| Compound | Symmetry | Case | Method | Remark | Result |
|---|---|---|---|---|---|
| monoclinic indium gallium zinc oxide | P2/m | aluminum–fluorine defect pair (Al$_{Ga}$–F$_{i}$), Ga and Zn ordered in rows, charge 0, spin 1/2, about C1 symmetry, nucleus: O with 1 Ga at 1.87 Å and 2 Zn at 1.99 to 2.01 Å, 2.34 Å from the atom with the most spin | r2SCAN on HSE06 geometries | - | nuclear quadrupole coupling constant of ¹⁷O 3.68 MHz; Voronoi spin population of the atom 0.236 electrons |
| NbSi2 | P6222 | B on Si's site | r2SCAN + defect scattering theory | not checked against measurements | Tr(Δρ$_0$)/(3c) (c → 0) 5.10 μΩ cm per at.%; Δρ$_0$,a/c in the dilute limit 6.22 μΩ cm per at.%; specific residual resistivity along the c axis (dilute limit) 2.85 μΩ cm per at.% |
| a-InGaZnO (In:Ga:Zn = 1:4:1) | - | Ga atom (neighbours O at 1.83, 1.84, 1.88 and 1.92 Å; nearest metal Ga at 3.10 Å; 4.45 Å from the defect) at an O vacancy holding one H (charge 0; as H on metal; the missing O was bonded to 2 Ga and 1 Zn; nearest metals Ga at 1.8 Å, Ga at 2.0 Å, Zn at 2.1 Å, Ga at 2.9 Å and Ga at 3.6 Å) | HSE06 on r2SCAN geometries | not checked against measurements; a learned potential made the glass; it may ionize in a larger cell; this method's Ga and In couplings were 30 to 70% too small in two measured radicals; the isotropic part lacks core polarization; this form is never the stable one in HSE06 | ⁶⁹Ga Fermi-contact hyperfine constant 169 MHz; principal hyperfine parameter A$_{ii}$(⁶⁹Ga), smallest by absolute value 164 MHz; ⁶⁹Ga hyperfine coupling A$_{yy}$ (intermediate-magnitude principal value) 165 MHz; largest-magnitude principal component of the gallium-69 hyperfine interaction 177 MHz |
| reaction TiI4* + SiH3* → TiI3* + SiH3I* on Si/Ti-terminated C54-TiSi2(131) (axes a < b < c) | - | - | rev-vdW-DF2 | the saddle has no imaginary mode on a rigid slab | length of the breaking Ti-I bond in the transition state 3.04 angstrom; iodine-silicon distance in the activated complex (bond being formed) 3.00 angstrom; transition-state net Bader charge of the adsorbate -0.90 e; ZPE correction to E$_a$,fwd 0.03 eV |
| pristine CoSi$_2$(111) terminated by a complete Si–Co–Si triple layer | - | O atom (bonded to 2 Si of the surface) of adsorbed atomic O, coverage 0.91 per nm² | r2SCAN ΔSCF on r2SCAN+rVV10 geometries | not checked against measurements; a bond of the surface opens | shift in O 1s core ionisation energy (binding energy plus adsorbate-free surface work function) relative to oxygen attached to 2 H in H$_2$O gas -4.33 eV; initial-state (IS) shift of the O 1s core-electron binding energy from that of O attached to 2 H in gaseous H$_2$O, corrected by adding the adsorbate-free surface's work function 1.15 eV; screening contribution to the O 1s binding energy shift with respect to O bound to 2 H in gaseous H$_2$O, with the work function of the adsorbate-free surface added -5.48 eV |
| HfSiO4 | I41/amd | N on O's site next to N on O's site, charge 0 | r2SCAN meta-GGA | - | q$_{Bader}$(O) for one atom 2.9 Å from the defect center -1.48 e; q$_{Bader}$(O) for one atom 3.2 Å from the defect center -1.48 e; mean QTAIM charge q(O) of 2 atoms 3.3 Å from the centre of the defect -1.48 e; q$_{Bader}$(O) for one atom 3.4 Å from the defect center -1.50 e; q$_{Bader}$(O) for one atom 3.5 Å from the defect center -1.48 e; q$_{Bader}$(O) for one atom 5.5 Å from the defect center -1.47 e |
| gaseous WF5(NHtBu)⁻ | - | doublet, anion of: (tert-butylamido)pentafluorotungsten | ωB97X-D3(BJ) | - | stockholder (Hirshfeld) charge on W 0.66 e; lowest Hirshfeld (stockholder) charge at any one fluorine centre -0.34 e; most positive fluorine Hirshfeld atomic charge -0.26 e; Hirshfeld charge on the tert-butylamido ligand -0.24 e; Hirshfeld spin density on W 0.79; least positive Hirshfeld spin population of any fluorine atom 0.00 |
| quartz (silicon(IV) oxide) | P3$_2$21 | boron interstitial defect, charge +2, spin 1/2, about C1 symmetry | PBEsol on HSE06 geometries | this charge is never the stable one | total spin-up minus spin-down population of the B atoms 0.70 electrons; total spin-up minus spin-down population of the O atoms 0.26 electrons; total spin-up minus spin-down population of the Si atoms 0.04 electrons |
| protolytic elimination of HBr from TiBr$_4$ + H$_2$O$_2$ to form Ti(OOH)Br$_3$ in the gas phase | - | - | ωB97X-D3(BJ) | - | r_Ti–O (new bond in product 1) 1.83 angstrom; Mayer bond order (MBO) of the newly formed Ti–O bond in the first product 1.38; q_Ti (Hirshfeld, product 1) 0.36 e; newly formed H–Br bond distance in product 2 1.42 angstrom; H-Br Mayer BO (bond formed, product 2) 0.99 |
| tetragonal TiAlN$_2$ | I4$_1$/amd | silver diffusing interstitially, an ordered alloy | optB86b-vdW on r2SCAN geometries | not checked against measurements | 3D migration barrier 1.33 eV; E$_{sol}$ of Ag at the highest saddle point (μ_Ag = E$_{bulk}$) 12.83 eV |
| [TeO(C$_2$H$_3$O$_2$)(OH)$_4$]⁻ in aqueous solution | - | octahedral, singlet, ligand bound by 1 carboxyl O; ligand, in any protonation state: acetate | B3LYP-D4/C-PCM with no outer waters | - | max. harmonic vib. freq. 3743 cm⁻¹ |
| cubic cobalt monosilicide | P2$_1$3 | phosphorus interstitial defect | DFT (PBEsol) | not checked against measurements; a host atom left its site as it relaxed; may not be converged with the cell's size | relative formation energy of P (most stable site = 0) under extreme Co-rich conditions, at which a native defect forms at no energy cost 7.31 eV; relative formation energy of P (most stable site = 0) under extreme Si-rich conditions, at which a native defect forms at no energy cost 5.28 eV; formation energy above that of the most favorable P site, for chemical potentials at the middle of their allowed range 6.29 eV |